DFT results

HSE06 on r²SCAN geometries gives an O atom (neighbours Ga at 1.84 Å (which has 3 O), Zn at 1.94 Å (4 O), Zn at 1.95 Å (4 O), Zn at 2.36 Å (5 O); 3.33 Å from the defect) at an O vacancy (charge 0; the missing O was bonded to 2 Ga and 3 Zn; nearest metals Zn at 1.7 Å, Ga at 1.7 Å, Ga at 2.3 Å, Zn at 2.4 Å and Zn at 2.5 Å) in amorphous InGaZnO4 of low density (5.53 g/cm³) (remark: such values missed their lab check; a learned potential made the glass) a quadrupole coupling C_Q of ¹⁷O of 3.42 MHz and a field-gradient asymmetry η of 0.69. r2SCAN meta-GGA predicts that an O atom (bonded to 3 Ga; 2.89 Å from the defect) at an O vacancy holding one H (charge -1; as H on metal; the missing O was bonded to 3 Ga; nearest metals Ga at 1.5 Å, Ga at 1.7 Å, Ga at 1.9 Å, Ga at 3.3 Å and Ga at 3.5 Å) in amorphous ternary oxide containing gallium and zinc in a mole ratio of 5 to 1 (remark: such values missed their lab check; a learned potential made the glass; metals trap two of the electrons, and in HSE06 such forms are almost never as stable as charge +1) has a quadrupole coupling C_Q of ¹⁷O of 4.83 MHz and a field-gradient asymmetry η of 0.47. r2SCAN meta-GGA predicts that an O atom (neighbours Zn at 2.18 Å (which has 5 O), In at 2.18 Å (5 O), In at 2.19 Å (6 O), In at 2.41 Å (5 O); 3.36 Å from the defect) at an O vacancy holding one H (charge -1; as H on metal; the missing O was bonded to 3 In and 1 Ga; nearest metals Ga at 1.4 Å, In at 2.0 Å, In at 2.5 Å, In at 3.6 Å and Ga at 3.9 Å) in amorphous In-Ga-Zn oxide (In:Ga:Zn = 3:1:1) (remark: such values missed their lab check; a learned potential made the glass; metals trap two of the electrons, and in HSE06 such forms are almost never as stable as charge +1) has a quadrupole coupling C_Q of ¹⁷O of -2.88 MHz and a field-gradient asymmetry η of 0.21. HSE06 on r²SCAN geometries predicts that an O atom (bonded to 3 In and 1 Ga; 2.38 Å from the defect) at an O vacancy holding two H (charge +2; as one H on metal and a hydroxyl; the missing O was bonded to 1 In and 2 Ga; nearest metals Ga at 1.7 Å, Ga at 2.2 Å, In at 2.4 Å, In at 3.2 Å and Ga at 3.4 Å) in amorphous ternary oxide containing indium and gallium in a mole ratio of 3 to 1 (remark: such values missed their lab check; a learned potential made the glass; includes a lasting rearrangement of the glass) has a quadrupole coupling C_Q of ¹⁷O of -2.99 MHz. HSE06 on r²SCAN geometries predicts that an O atom (bonded to 2 In and 1 Zn; to 2 In, 1 Ga and 1 Zn without the defect; 2.11 Å from the defect) at an O vacancy holding one H (charge -1; as H on metal; the missing O was bonded to 3 In and 1 Zn; nearest metals In at 1.7 Å, Zn at 2.1 Å, In at 2.5 Å, In at 2.6 Å and In at 3.4 Å) in amorphous oxide with a metal composition of In:Ga:Zn = 5:1:3 (remark: such values missed their lab check; a learned potential made the glass; it may ionize in a larger cell; metals trap two of the electrons, and in HSE06 such forms are almost never as stable as charge +1) has a quadrupole coupling C_Q of ¹⁷O of 4.29 MHz. HSE06 on r²SCAN geometries predicts that an O atom (bonded to 1 In and 2 Ga; 2.78 Å from the defect) at an O vacancy holding two H (charge 0; as two H on metals; the missing O was bonded to 2 In and 1 Ga; nearest metals Ga at 1.9 Å, In at 2.1 Å, In at 2.2 Å, Ga at 3.6 Å and In at 3.7 Å) in amorphous In-Ga oxide (In:Ga = 1:1) (remark: such values missed their lab check; a learned potential made the glass) has a quadrupole coupling C_Q of ¹⁷O of 5.34 MHz. LAK on r²SCAN geometries predicts that an O atom (bonded to 3 Ga; 2.67 Å from the defect) (the higher in coupling of 2 such) at an O vacancy holding two H (charge 0; as two H on metals; the missing O was bonded to 3 Ga; nearest metals Ga at 1.8 Å, Ga at 1.8 Å, Ga at 2.5 Å, Ga at 3.1 Å and Ga at 3.5 Å) in amorphous Ga2O3 (remark: such values missed their lab check; a learned potential made the glass) has a quadrupole coupling C_Q of ¹⁷O of 5.32 MHz. r2SCAN meta-GGA gives an O atom (bonded to 3 In at 2.04 to 2.17 Å) in amorphous oxide with a metal composition of In:Ga:Zn = 4:1:1 (defect-free, quenched sample 3) (remark: such values missed their lab check; a learned potential made the glass; the sign means little, as η is near 1) a quadrupole coupling C_Q of ¹⁷O of -4.14 MHz and a field-gradient asymmetry η of 0.97. r2SCAN meta-GGA predicts that an O atom (bonded to 2 In, 1 Ga and 1 Zn; 3.13 Å from the defect) at an O vacancy (charge +2; the missing O was bonded to 2 In and 1 Zn; nearest metals In at 2.2 Å, In at 2.5 Å, Zn at 2.7 Å, Ga at 3.4 Å and Ga at 3.5 Å) in amorphous oxide with a metal composition of In:Ga:Zn = 1:3:2 (remark: such values missed their lab check; a learned potential made the glass; includes a lasting rearrangement of the glass) has a quadrupole coupling C_Q of ¹⁷O of -3.47 MHz and a field-gradient asymmetry η of 0.88. r2SCAN meta-GGA gives an O atom (bonded to 2 In, 1 Ga and 1 Zn; 3.10 Å from the defect) at an O vacancy holding two H (charge 0; as two H on metals; the missing O was bonded to 3 In; nearest metals In at 2.1 Å, In at 2.1 Å, In at 2.1 Å, Ga at 3.2 Å and Zn at 3.7 Å) in amorphous oxide with a metal composition of In:Ga:Zn = 1:2:1 (remark: such values missed their lab check; a learned potential made the glass) a quadrupole coupling C_Q of ¹⁷O of 1.98 MHz and a field-gradient asymmetry η of 0.37. r2SCAN meta-GGA predicts that an O atom (bonded to 2 In and 2 Zn; 3.19 Å from the defect) at interstitial H (charge -1; as a hydroxyl; nearest metals Zn at 2.5 Å, Zn at 2.5 Å, Zn at 2.6 Å, In at 2.6 Å and In at 2.6 Å) in amorphous In-Zn oxide (In:Zn = 1:1) (remark: such values missed their lab check; a learned potential made the glass; metals trap two of the electrons, and in HSE06 such forms are almost never as stable as charge +1) has a quadrupole coupling C_Q of ¹⁷O of -1.11 MHz and a field-gradient asymmetry η of 0.68. HSE06 on r²SCAN geometries gives an O atom (bonded to 2 In and 1 Ga; 2.99 Å from the defect) at interstitial H (charge -1; as H on metal; nearest metals In at 1.7 Å, In at 3.1 Å, In at 3.2 Å, Ga at 3.4 Å and Ga at 3.5 Å) in amorphous In-Ga-Zn oxide (In:Ga:Zn = 2:2:1) (remark: such values missed their lab check; a learned potential made the glass; usually not the lowest form at this charge; includes a lasting rearrangement of the glass) a quadrupole coupling C_Q of ¹⁷O of 5.58 MHz. r2SCAN meta-GGA gives an O atom (bonded to 3 Ga at 1.83 to 1.98 Å) in amorphous ternary oxide containing indium and gallium in a mole ratio of 1 to 5 (defect-free, quenched sample 1) (remark: such values missed their lab check; a learned potential made the glass) a quadrupole coupling C_Q of ¹⁷O of 6.42 MHz and a field-gradient asymmetry η of 0.27. r2SCAN meta-GGA predicts that an O atom (bonded to 1 In and 2 Ga; 3.08 Å from the defect) at an O vacancy (charge 0; the missing O was bonded to 2 In and 2 Zn; nearest metals In at 1.3 Å, In at 1.8 Å, Zn at 2.3 Å, Zn at 2.7 Å and Ga at 3.5 Å) in amorphous oxide with a metal composition of In:Ga:Zn = 2:1:1 (remark: such values missed their lab check; a learned potential made the glass; includes a lasting rearrangement of the glass) has a quadrupole coupling C_Q of ¹⁷O of 4.73 MHz and a field-gradient asymmetry η of 0.25. r2SCAN meta-GGA gives an O atom (bonded to 3 In and 1 Ga; 2.47 Å from the defect) at interstitial H (charge +1; as a hydroxyl; nearest metals In at 2.5 Å, In at 2.6 Å, In at 2.7 Å, In at 2.9 Å and In at 3.1 Å) in amorphous In-Ga-Zn oxide (In:Ga:Zn = 10:1:1) (remark: such values missed their lab check; a learned potential made the glass; includes a lasting rearrangement of the glass) a quadrupole coupling C_Q of ¹⁷O of 2.69 MHz and a field-gradient asymmetry η of 0.64. LAK on r²SCAN geometries gives an O atom (bonded to 1 In and 3 Zn; 2.82 Å from the defect) at interstitial H (charge -1; as a hydroxyl; nearest metals Zn at 2.1 Å, In at 2.4 Å, Zn at 2.5 Å, Zn at 2.6 Å and Zn at 2.9 Å) in amorphous oxide with a metal composition of In:Ga:Zn = 5:1:6 (remark: such values missed their lab check; a learned potential made the glass; the structure isn't a minimum in HSE06; it may ionize in a larger cell; metals trap two of the electrons, and in HSE06 such forms are almost never as stable as charge +1; includes a lasting rearrangement of the glass) a quadrupole coupling C_Q of ¹⁷O of 2.61 MHz. HSE06 on r²SCAN geometries gives an O atom (bonded to 4 In at 2.11 to 2.28 Å) in amorphous oxide with a metal composition of In:Ga:Zn = 2:1:2 (defect-free, quenched sample 2) (remark: such values missed their lab check; a learned potential made the glass) a quadrupole coupling C_Q of ¹⁷O of -1.64 MHz. HSE06 on r²SCAN geometries predicts that an O atom (bonded to 1 Ga and 3 Zn at 1.86 to 2.08 Å) in amorphous oxide with a metal composition of In:Ga:Zn = 1:1:4 (defect-free, quenched sample 4) (remark: such values missed their lab check; a learned potential made the glass) has a quadrupole coupling C_Q of ¹⁷O of -3.00 MHz. LAK on r²SCAN geometries predicts that an O atom (bonded to 4 In; 3.49 Å from the defect) at an O vacancy holding two H (charge +2; as one H on metal and a hydroxyl; the missing O was bonded to 4 In; nearest metals In at 2.1 Å, In at 2.2 Å, In at 2.7 Å, In at 3.1 Å and In at 3.5 Å) in amorphous ternary oxide containing indium and zinc in a mole ratio of 2 to 1 (remark: such values missed their lab check; a learned potential made the glass) has a quadrupole coupling C_Q of ¹⁷O of -2.00 MHz. HSE06 on r²SCAN geometries predicts that an O atom (bonded to 1 In, 1 Ga and 1 Zn at 1.83 to 2.18 Å) in amorphous oxide with a metal composition of In:Ga:Zn = 1:3:6 (defect-free, quenched sample 3) (remark: such values missed their lab check; a learned potential made the glass) has a quadrupole coupling C_Q of ¹⁷O of 5.45 MHz. LAK on r²SCAN geometries gives an O atom (bonded to 3 In; 3.33 Å from the defect) at an O vacancy (charge +2; the missing O was bonded to 4 In; nearest metals In at 2.5 Å, In at 2.6 Å, In at 2.6 Å, In at 2.8 Å and In at 3.3 Å) in amorphous-phase In2O3 (remark: such values missed their lab check; a learned potential made the glass) a quadrupole coupling C_Q of ¹⁷O of 3.78 MHz. LAK on r²SCAN geometries gives an O atom (bonded to 4 In at 2.10 to 2.46 Å) in amorphous ternary oxide containing indium and zinc in a mole ratio of 5 to 1 (defect-free, quenched sample 2) (remark: such values missed their lab check; a learned potential made the glass) a quadrupole coupling C_Q of ¹⁷O of -1.73 MHz. LAK on r²SCAN geometries gives an O atom (bonded to 2 In and 2 Zn; 3.33 Å from the defect) at an O vacancy (charge 0; the missing O was bonded to 2 In and 2 Zn; nearest metals In at 1.7 Å, In at 2.2 Å, Zn at 2.2 Å, Zn at 2.6 Å and In at 3.4 Å) in amorphous oxide with a metal composition of In:Ga:Zn = 4:2:3 (remark: such values missed their lab check; a learned potential made the glass; the sign means little, as η is near 1) a quadrupole coupling C_Q of ¹⁷O of -0.66 MHz. r2SCAN meta-GGA predicts that an O atom (bonded to 1 Ga and 2 Zn; 3.87 Å from the defect) at interstitial H (charge -1; as a hydroxyl; nearest metals Zn at 2.3 Å, Zn at 2.4 Å, Ga at 2.6 Å, Ga at 2.6 Å and Ga at 2.9 Å) in amorphous ternary oxide containing gallium and zinc in a mole ratio of 1 to 2 (remark: such values missed their lab check; a learned potential made the glass; metals trap two of the electrons, and in HSE06 such forms are almost never as stable as charge +1) has a quadrupole coupling C_Q of ¹⁷O of 5.27 MHz and a field-gradient asymmetry η of 0.15.